- tetragonal Mg-Nb-Ni compound MgNbNi6 (P4/mmm): r²SCAN Nb quadrupolar coupling constant C_Q (absolute value) 5.20 MHz, highest ν_NQR(Nb) 0.866 MHz
- RbPbScCl6 (P-31c): r2SCAN+rVV10 Cl quadrupolar coupling constant C_Q (absolute value) 10.1 MHz, highest ν_NQR(Cl) 5.37 MHz
- tetragonal KMgCl3 (potassium magnesium chloride) (P4/mbm): r²SCAN Mg quadrupolar coupling constant C_Q (absolute value) 1.56 MHz, highest ν_NQR(Mg) 0.467 MHz
- tetragonal strontium platinum indium germanide (Sr2Pt3InGe4) (P-4m2): r²SCAN In quadrupolar coupling constant C_Q (absolute value) 142 MHz, highest ν_NQR(In) 23.6 MHz
- orthorhombic barium ruthenium antimonide (BaRuSb2) (Cmcm): r2SCAN+rVV10 Ru quadrupolar coupling constant C_Q (absolute value) 10.8 MHz, highest ν_NQR(Ru) 3.24 MHz
- tetragonal magnesium zirconium platinum antimonide (MgZrPt2Sb2) (I-42d): r²SCAN Zr quadrupolar coupling constant C_Q (absolute value) 0.597 MHz, highest ν_NQR(Zr) 0.179 MHz, zz component of the Sb electric-field-gradient tensor in its principal axis system -8.12 ×10²¹ V/m², quadrupole asymmetry parameter for antimony 0.77, Sb quadrupolar coupling constant C_Q (absolute value) 107 MHz, highest ν_NQR(Sb) 29.3 MHz
- tetragonal cobalt ruthenium indium carbide (Co2RuInC) (P4/mmm): r²SCAN Ru quadrupolar coupling constant C_Q (absolute value) 77.4 MHz, highest ν_NQR(Ru) 23.2 MHz, zz component of the In electric-field-gradient tensor in its principal axis system 7.16 ×10²¹ V/m², quadrupole asymmetry parameter for indium 0.00, In quadrupolar coupling constant C_Q (absolute value) 134 MHz, highest ν_NQR(In) 22.3 MHz
- MgAl2VO6 (P1): r2SCAN+U V quadrupolar coupling constant C_Q (absolute value) 9.46 MHz, highest ν_NQR(V) 2.03 MHz
- BaIr2GaB (I4mm): r²SCAN Ga quadrupolar coupling constant C_Q (absolute value) 16.5 MHz, highest ν_NQR(Ga) 8.25 MHz, zz component of the B electric-field-gradient tensor in its principal axis system 2.32 ×10²¹ V/m², quadrupole asymmetry parameter for boron 0.00, B quadrupolar coupling constant C_Q (absolute value) 2.28 MHz, highest ν_NQR(B) 1.14 MHz
- triclinic copper zinc tungsten oxide (CuZnW2O8) (P1): r2SCAN+U Zn quadrupolar coupling constant C_Q (absolute value) 11.5 MHz, highest ν_NQR(Zn) 3.38 MHz
- orthorhombic lanthanum nickel tin nitride (LaNi2SnN) (Cmcm): r²SCAN Ni quadrupolar coupling constant C_Q (absolute value) 5.76 MHz, highest ν_NQR(Ni) 3.16 MHz, zz component of the Sn electric-field-gradient tensor in its principal axis system -4.14 ×10²¹ V/m², quadrupole asymmetry parameter for tin 0.92, zz component of the N electric-field-gradient tensor in its principal axis system 2.82 ×10²¹ V/m², quadrupole asymmetry parameter for nitrogen 0.01
- CaAg3In2 (P63/mmc): r²SCAN In quadrupolar coupling constant C_Q (absolute value) 172 MHz, highest ν_NQR(In) 28.7 MHz
- tetragonal titanium palladium silicide (Ti2PdSi2) (P4/mbm): r²SCAN Pd quadrupolar coupling constant C_Q (absolute value) 72.5 MHz, highest ν_NQR(Pd) 21.7 MHz, zz component of the Si electric-field-gradient tensor in its principal axis system -1.92 ×10²¹ V/m², quadrupole asymmetry parameter for silicon 0.54
- defect stannite zinc indium selenide: r2SCAN+rVV10 In quadrupolar coupling constant C_Q (absolute value) 21.7 MHz, highest ν_NQR(In) 3.62 MHz, zz component of the Se electric-field-gradient tensor in its principal axis system -17.5 ×10²¹ V/m², quadrupole asymmetry parameter for selenium 0.37
- monoclinic strontium calcium uranium oxide (Sr2CaUO6) (P2_1/c): r²SCAN Ca quadrupolar coupling constant C_Q (absolute value) 0.741 MHz, highest ν_NQR(Ca) 0.146 MHz, zz component of the U electric-field-gradient tensor in its principal axis system 11.1 ×10²¹ V/m², quadrupole asymmetry parameter for uranium 0.49
- orthorhombic Ti-Pt-Cu compound TiPtCu (Cmcm): r²SCAN Cu quadrupolar coupling constant C_Q (absolute value) 5.73 MHz, highest ν_NQR(Cu) 2.99 MHz
- monoclinic LiGeVTe3 (P2_1/m): r2SCAN+rVV10 Ge quadrupolar coupling constant C_Q (absolute value) 28.7 MHz, highest ν_NQR(Ge) 4.75 MHz, zz component of the V electric-field-gradient tensor in its principal axis system 2.50 ×10²¹ V/m², quadrupole asymmetry parameter for vanadium 0.55, V quadrupolar coupling constant C_Q (absolute value) 3.14 MHz, highest ν_NQR(V) 0.651 MHz
- monoclinic C18H12CoN2S2 (P2_1/c): r2SCAN+rVV10 Co quadrupolar coupling constant C_Q (absolute value) 160 MHz, highest ν_NQR(Co) 33.0 MHz, zz component of the S electric-field-gradient tensor in its principal axis system 17.9 ×10²¹ V/m², quadrupole asymmetry parameter for sulfur 0.43, S quadrupolar coupling constant C_Q (absolute value) 30.0 MHz, highest ν_NQR(S) 15.5 MHz
- orthorhombic barium calcium silicide (BaCaSi4) (Pbam): r²SCAN Ca quadrupolar coupling constant C_Q (absolute value) 0.982 MHz, highest ν_NQR(Ca) 0.209 MHz
- tetragonal strontium palladium copper silicide (Sr2Pd3CuSi4) (P-4m2): r²SCAN Cu quadrupolar coupling constant C_Q (absolute value) 4.37 MHz, highest ν_NQR(Cu) 2.19 MHz
- triclinic Ra2CuMnP4O14 (P1): r2SCAN+U Mn quadrupolar coupling constant C_Q (absolute value) 59.6 MHz, highest ν_NQR(Mn) 17.7 MHz
- Mn2Pd9As (P4/mmm): r²SCAN As quadrupolar coupling constant C_Q (absolute value) 8.44 MHz, highest ν_NQR(As) 4.22 MHz
- Ca2ScPaS6 (P21/c): r²SCAN Sc quadrupolar coupling constant C_Q (absolute value) 5.15 MHz, highest ν_NQR(Sc) 1.07 MHz, zz component of the Pa electric-field-gradient tensor in its principal axis system -9.51 ×10²¹ V/m², quadrupole asymmetry parameter for protactinium 0.49
- tetragonal Zn2Ir2Co2ZrHf (P-4m2): r²SCAN Zr quadrupolar coupling constant C_Q (absolute value) 2.27 MHz, highest ν_NQR(Zr) 0.673 MHz, zz component of the Co electric-field-gradient tensor in its principal axis system -0.40 ×10²¹ V/m², quadrupole asymmetry parameter for cobalt 0.38, Co quadrupolar coupling constant C_Q (absolute value) 4.01 MHz, highest ν_NQR(Co) 0.847 MHz
- C14H24N2O16S2 (P-1): r2SCAN+rVV10 S quadrupolar coupling constant C_Q (absolute value) 3.05 MHz, highest ν_NQR(S) 1.63 MHz
- hexagonal Hf-Ir-Al compound HfIrAl (P-62m): r²SCAN Al quadrupolar coupling constant C_Q (absolute value) 3.19 MHz, highest ν_NQR(Al) 0.895 MHz
- tetragonal strontium palladium arsenide (SrPd3As) (P4/nmm): r²SCAN As quadrupolar coupling constant C_Q (absolute value) 2.23 MHz, highest ν_NQR(As) 1.11 MHz
- Ba4MnRuO8 (Cmmm): r2SCAN+U Ru quadrupolar coupling constant C_Q (absolute value) 12.3 MHz, highest ν_NQR(Ru) 3.70 MHz
- hexagonal zirconium zinc gallium nitride (Zr4ZnGaN2) (P-6m2): r²SCAN Ga quadrupolar coupling constant C_Q (absolute value) 67.8 MHz, highest ν_NQR(Ga) 33.9 MHz, zz component of the N electric-field-gradient tensor in its principal axis system -0.28 ×10²¹ V/m², quadrupole asymmetry parameter for nitrogen 0.00, N quadrupolar coupling constant C_Q (absolute value) 0.137 MHz, highest ν_NQR(N) 0.103 MHz
- tetragonal Ir-Pd-Zn-Sn compound IrPdZnSn (I-4m2): r²SCAN Zn quadrupolar coupling constant C_Q (absolute value) 7.23 MHz, highest ν_NQR(Zn) 2.17 MHz, zz component of the Sn electric-field-gradient tensor in its principal axis system -6.47 ×10²¹ V/m², quadrupole asymmetry parameter for tin 0.00
- hexagonal La-Pd-Ag compound La2Pd3Ag6 (P-62m): r²SCAN Pd quadrupolar coupling constant C_Q (absolute value) 191 MHz, highest ν_NQR(Pd) 55.9 MHz
- Ti3Ga2Al (Cmmm): r²SCAN Al quadrupolar coupling constant C_Q (absolute value) 10.0 MHz, highest ν_NQR(Al) 3.00 MHz